DFT results

amorphous Ga-Zn-O with Ga:Zn = 2:1, O atom (bonded to 1 Ga and 2 Zn; 3.48 Å from the defect) at an O vacancy holding one H (charge +1; as H on metal; the missing O was bonded to 2 Ga and 2 Zn; nearest metals Ga at 2.2 Å, Zn at 2.4 Å, Ga at 2.4 Å, Zn at 2.6 Å and Ga at 3.5 Å) by DFT (r2SCAN) (remark: such values missed their lab check; a learned potential made the glass) -> ¹⁷O quadrupolar coupling constant C_Q 5.25 MHz, η_Q 0.84
N diffusion along the coincidence interface of Mo(001) with TiN(001), matched at 8:9 surface cells, rotated by 45°, TiN strained by -0.7% and -0.7% by DFT (r2SCAN) (remark: this method missed its lab check; an idealized interface) -> ΔE_seg (reference: most stable solute site in bulk Mo, negative = segregation favored) -1.99 eV